Simulation summary

- a parallel bilayer of MoS2 midway between AbA BcB and AbA CaC stacking, sites lettered from the bottom, anions in capitals, in an applied vertical field D/ε0, positive upward, atoms held fixed: DFT-LDA (remark: not checked against measurements) total energy minus that of AbA BcB stacking in an applied vertical field of 2 V/nm 18.74 meV per unit cell